{"formula": "ZrSeTe", "sg": "P3m1", "case": "atomically thin sheet, 3 layers", "xc": "DFT (LDA)", "mean density of states in a window of roughly ±0.2 eV centred on E_F [states/eV per atom]": 0.260}
{"formula": "Li2Si", "sg": "R-3m", "xc": "DFT-r2SCAN", "cell parameter a [Å]": 4.334, "c-axis lattice parameter [Å]": 18.45}
{"formula": "(11-20) ordered AlAs0.5Sb0.5 surface", "sg": "P3m1", "case": "6.3 Å film", "xc": "HSE06@PBE", "ionization potential [eV]": 5.42}
{"formula": "Ga4Al3As7", "sg": "Cm", "case": "Pb substituting for Ga (site 3 of 4), 1 in 12", "xc": "PBE+D3(BJ)", "remark": "doubtful", "total spin magnetic moment of the cell [Bohr magnetons]": 0.340, "largest on-site spin moment [Bohr magnetons]": 0.034}